Calculated properties

Al diffusion along the Cu Σ5(001) twist GB (fcc) by RPBE (remark: the same calculation in r2SCAN missed its lab check) → energy of the substitutional Al above the most stable state of Al there 0.00 eV, energy of the pair of substitutional Al and a vacancy on Cu sites above the most stable state of Al there 0.46 eV